SOGGA predicts that Ba3Ni2RuIr3As6 (F222, no. 22) (remark: doubtful: it includes the strain energy of another functional's geometry) has an E_mix (ref. BaRuIrAs2 and BaNiIrAs2, both I-4m2) of -3.741 meV atom⁻¹.